Calculated properties

With r2SCAN+rVV10, we obtain for the reaction O-Al(NMe2)2* + NH3 → O-Al(NH2)(NMe2)* + HNMe2 (co-reactant's ligand exchange; following O-H* + Al(NMe2)3 → O-Al(NMe2)2* + HNMe2; the grafted Al is bonded to one O and one OH of the surface) on SiO2(101) (α-cristobalite, 4.9 single silanols/nm²) (periodic cell with a 1.63 nm² cross section) (remark: the saddle covers only a later part of the step; charges from the smooth valence density) a QTAIM charge on the reacting O atom at the transition state of -1.53 e and a QTAIM charge on the reacting Al atom at the transition state of 2.44 e.
Calculations on the ligand transfer O* + TiF4 → O-TiF3* + F*, which hands F to a top Al atom (originally bonded to 3 O) on bare (0001) face of alpha-phase Al2O3 (lateral cell area of 1.37 nm²) with r2SCAN+rVV10 yield a net Bader charge on the reacting O atom at the saddle point of -1.57 e, a net Bader charge on the reacting Al atom at the saddle point of 2.59 e, a net Bader charge on the reacting Ti atom at the saddle point of 2.40 e and a net Bader charge on the reacting F atom at the saddle point of -0.87 e.